{"compound": "amorphous HfO2/amorphous In2O3 heterostructure", "system": "O vacancy (charge 0; 1.3 Å into the amorphous In2O3 from the interface; nearest its centre are In at 1.8 Å, Hf at 2.3 Å and O at 2.4 Å) in a stack", "method": "PBEsol on HSE06 geometries", "remark": "atoms' shifts narrowly missed their lab check; one small model of the interface", "initial-state In 3d binding energy shift due to the defect, for a single atom 1.8 Å from the defect centre [eV]": 0.34, "initial-state Hf 4f binding energy shift due to the defect, for a single atom 2.3 Å from the defect centre [eV]": 0.22, "initial-state O 1s binding energy shift due to the defect, for a single atom 2.4 Å from the defect centre [eV]": 0.41, "initial-state In 3d binding energy shift due to the defect, for a single atom 2.4 Å from the defect centre [eV]": 0.42, "initial-state In 3d binding energy shift due to the defect, for a single atom 2.6 Å from the defect centre [eV]": 0.49, "initial-state O 1s binding energy shift due to the defect, for a single atom 2.6 Å from the defect centre [eV]": 0.32}